First-principles data

1. AgLiTa2O6 in Cmmm: PBE length of lattice vector a 7.789 Å, lattice parameter b 7.829 Å, cell length c 3.976 Å, density 7.845 g/cm3, avg. NN distance rNN 2.095 Å, shortest bond length from Ag to its first coordination sphere 2.512 Å